## HfO4V (100) surface [Cmmm], 9.8 Å slab
PBEsol results
DOS within ~0.2 eV of E_F: 0.288 states/eV per atom
spin polarization P close to the Fermi level: 100 %
largest local magnetic moment (spin contribution): 1.183 Bohr magnetons

## PtTe [R-3m]
LDA results
DOS within ~0.2 eV of E_F: 0.487 states/eV per atom
Fermi velocity averaged over the Fermi surface: 8.148 10⁵ m/s